DFT results

HfCuGe2 (space group No. 129), (1 1 2) face
functional: r2SCAN
surface energy: 1.52 J m⁻²

InAlAs2 (110)–HfB2 interface
functional: r2SCAN
interface energy: 1.84 J m⁻²

cubic La2Hf2O7 (110) covered by tetragonal Sn (110)
functional: r2SCAN+rVV10 with HSE06 band edges
remark: this method failed a lab check: a barrier's change between two metals on one substrate
electron Schottky barrier: 2.16 eV
hole Schottky barrier: 3.75 eV

monoclinic MgMoO4 (110)/tetragonal AgGaSe2 (110) stack
functional: r2SCAN+rVV10 with HSE06 band edges
valence band offset ΔEv (positive if lower in the substrate): -2.85 eV
conduction band offset ΔEc (positive if lower in the substrate): 0.874 eV

InSe (0001) (P63/mmc) grown on trigonal CaZn2P2 (0001)
functional: r2SCAN+rVV10
ideal work of separation: 0.443 J m⁻²
minimum interfacial distance: 2.75 Å
dipole potential step across the interface: -0.558 eV

chalcopyrite CuBS2 (110)/monoclinic Y2SiO5 (20-1) stack
functional: r2SCAN+rVV10 with HSE06 band edges
valence band offset ΔEv (positive if lower in the substrate): 2.36 eV
conduction band offset ΔEc (positive if lower in the substrate): -1.47 eV

orthorhombic Pb3O4 (100) grown on cubic SrF2 (111), coincidence cell 2
functional: r2SCAN+rVV10
ideal work of separation: 0.447 J m⁻²
minimum interfacial distance: 2.34 Å
dipole potential step across the interface: 0.380 eV

hexagonal AlN (10-10) covered by hexagonal C (0001)
functional: r2SCAN+rVV10 with HSE06 band edges
remark: this method failed a lab check: a barrier's change between two metals on one substrate
electron Schottky barrier: 3.63 eV
hole Schottky barrier: 2.01 eV

tetragonal ZrO2 (100) covered by fcc Au (111), coincidence cell 4
functional: r2SCAN+rVV10 with HSE06 band edges
remark: this method failed a lab check: a barrier's change between two metals on one substrate
electron Schottky barrier: 2.70 eV
hole Schottky barrier: 2.99 eV
experimental value: Au on ZrO2: Schottky barrier for electrons 3.5 eV (ALD film on (100) Si, internal photoemission)

Fm-3m Co(111) on P63mc KSnAs(10-10)
functional: r2SCAN+rVV10
minimum interfacial distance: 2.31 Å
dipole potential step across the interface: 2.47 eV

Si2Se (space group No. 63)
functional: r2SCAN+rVV10
ΔEf: -0.20 eV/atom

Pbam PbZrO3(001) on F-43m TiCoSb(100)
functional: r2SCAN+rVV10 with HSE06 band edges
valence band offset ΔEv (positive if lower in the substrate): -1.73 eV
conduction band offset ΔEc (positive if lower in the substrate): 0.408 eV

Fd-3m Si(110) on F-43m GaAs(110)
functional: r2SCAN+rVV10 with HSE06 band edges
valence band offset ΔEv (positive if lower in the substrate): -0.334 eV
conduction band offset ΔEc (positive if lower in the substrate): -0.524 eV
experimental value: the interface of Si with GaAs: valence band offset 0.05 eV (Si's edge is the higher, Si overlayer on f substrate, photoemission), conduction band offset 0.19 eV (in size, (110) face, amorphous Si on GaAs(110), photoemission)

TaSe2/1L ZrS3 junction
functional: r2SCAN+rVV10 with HSE06 band edges
remark: this method failed a lab check: a barrier's change between two contacts, against spectra
electron Schottky barrier: 0.920 eV
hole Schottky barrier: 1.10 eV

bcc Li (100) grown on marcasite-type NiSb2 (010)
functional: r2SCAN+rVV10
ideal work of separation: 2.40 J m⁻²
minimum interfacial distance: 2.44 Å
contact potential difference Φ(film) − Φ(substrate): -1.62 eV

cubic SrO (100) grown on trigonal Cs2PtC2 (10-10)
functional: r2SCAN+rVV10
ideal work of separation: 0.234 J m⁻²
minimum interfacial distance: 3.24 Å
dipole potential step across the interface: 0.668 eV

orthorhombic PtGeSe (100) covered by pyrite-type PdAs2 (100), coincidence cell 2
functional: r2SCAN+rVV10 with HSE06 band edges
remark: this method failed a lab check: a barrier's change between two metals on one substrate
electron Schottky barrier: 0.300 eV
hole Schottky barrier: 0.597 eV

Tl (0001)/1L Bi2Te3 junction
functional: r2SCAN+rVV10 with HSE06 band edges
remark: this method failed a lab check: a barrier's change between two contacts, against spectra
hole Schottky barrier: 1.50 eV

monoclinic HfSe3 (001)/trigonal Si3N4 (10-10) stack
functional: r2SCAN+rVV10 with HSE06 band edges
valence band offset ΔEv (positive if lower in the substrate): 0.527 eV
conduction band offset ΔEc (positive if lower in the substrate): -4.79 eV

cubic CdS (100) grown on rhombohedral CuGaO2 (01-12)
functional: r2SCAN+rVV10
ideal work of separation: 0.665 J m⁻²
minimum interfacial distance: 2.26 Å
dipole potential step across the interface: -0.253 eV

tetragonal LiOH (001)/orthorhombic BaTiO3 (100) stack
functional: r2SCAN+rVV10 with HSE06 band edges
valence band offset ΔEv (positive if lower in the substrate): -0.487 eV
conduction band offset ΔEc (positive if lower in the substrate): 2.18 eV

rock-salt BaO (space group Fm-3m)
functional: DD-r2SCANH with spin-orbit coupling
bandgap difference (lowest direct − fundamental, DD-r2SCANH): 0.00 eV

P-4m2 InGaAs2(100) [zincblende (110)] on P63/mmc MoSe2(0001), fit 2
functional: r2SCAN+rVV10
ideal work of separation: 0.285 J m⁻²
minimum interfacial distance: 3.46 Å
dipole potential step across the interface: 0.00452 eV

NiSi on Si(001)
functional: r2SCAN with HSE06 band edges
electron Schottky barrier: 0.573 eV
hole Schottky barrier: 0.546 eV
experimental value: NiSi on Si: Schottky barrier for electrons 0.68 eV (reacted at 550 C), Schottky barrier for holes 0.45 eV (p-type)